First-principles data

GaAl7N8 (Cm), Ta_i defect, atomically ordered alloy, each species in equilibrium with its pure elemental phase
functional: HSE06
remark: a lower state may be missing; the guest may have taken a host atom's site; a hybrid suits this metal reservoir poorly; not checked against measurements
formation energy with Fermi level at valence band top (charge +4): -0.21 eV

the reaction Al(C2H5)3Cl* + Cu* → Al(C2H5)2Cl* + Cu(C2H5)* on Al-terminated θ-CuAl2(001)
functional: optB88-vdW//rev-vdW-DF2
remark: this method puts whole depositions too far uphill; the surface itself rearranges
reaction energy (each species adsorbed separately): -0.28 eV

a 5-atom Co cluster on bare β-Si3N4(0001), unreacted with the surface
functional: PBEsol
remark: the same calculation in r2SCAN+rVV10 missed its lab check; an atom lies within the surface; the surface is metastable, as it has a lower form
energy of the heaped or upright form less the flat-lying form: 0.18 eV

PF2 adsorbed on Pt(111)
functional: optB88-vdW//rev-vdW-DF2
remark: the same calculation in rev-vdW-DF2 missed its lab check
formation energy (against HF(g), PH3(g) and H2(g)): -2.94 eV

amorphous oxide with a metal composition of In:Ga:Zn = 5:1:6, O atom (of a hydroxyl; neighbours Zn at 2.06 Å (which has 4 O), Zn at 2.11 Å (4 O), In at 2.25 Å (6 O); H at 1.001 Å; 1.0 Å from the defect) at interstitial H (charge +1; as a hydroxyl; nearest metals Zn at 2.4 Å, Zn at 2.5 Å, In at 2.5 Å, Zn at 2.5 Å and Ga at 2.6 Å)
functional: LAK with a full core hole on r²SCAN geometries
remark: such values missed their lab check; a learned potential made the glass
shift of the onset of the O K-edge absorption (relative to the same atom without the defect): 2.15 eV
shift of the centroid of the O K-edge absorption (relative to the same atom without the defect): 0.91 eV

an isolated pair of neutral Cl and Rb atoms, lowest electronic state found, spin-unrestricted
functional: scalar-relativistic r²SCAN
net number of unpaired spins (0.2 Å apart): 0.00
net number of unpaired spins (0.25 Å apart): 0.00
net number of unpaired spins (0.3 Å apart): 0.00
net number of unpaired spins (0.35 Å apart): 0.00
net number of unpaired spins (0.4 Å apart): 0.00
net number of unpaired spins (0.45 Å apart): 0.00

non-plasma ALD of iridium on (111)-oriented iridium from [Ir(η⁵-C5H4Me)(η⁴-1,5-C8H12)] with O2 and then H2 as co-reactants, doses: 10 Pa for 2 s then 100 Pa for 10 s then 100 Pa for 10 s, with 5 s purges, cod: 1,5-cyclooctadiene
functional: a mean-field microkinetic model on r²SCAN+rVV10//rev-vdW-DF2 (worse than guessing on published processes)
remark: this model missed its lab check; the model has no sink for the precursor's carbon, so any that stays limits growth; no growth of Ir; that may be false, as this functional puts deposition too far uphill
net Ir growth per cycle (100 °C): 0.00 atoms/nm²
net Ir growth per cycle (200 °C): 0.00 atoms/nm²

4-formula-unit perovskite SrTiO3 cell containing 1 La and 1 Na in place of Sr atoms, lowest arrangement found, stress-free, space group Amm2, pseudocubic axes a ≤ b ≤ c
functional: LDA
remark: the same calculation in r2SCAN+rVV10 missed its lab check; functionals disagree on how polar it is; the soft mode is very sensitive to the pseudopotentials; the cell is polar, so this may be a frozen ferroelectric's response; omits the quantum motion that keeps real SrTiO3 non-polar
soft-mode frequency along a: 54 cm-1
soft-mode frequency along b: 60 cm-1
soft-mode frequency along c: 82 cm-1
soft-mode share of the ionic permittivity along a: 0.75
soft-mode share of the ionic permittivity along b: 0.54
soft-mode share of the ionic permittivity along c: 0.12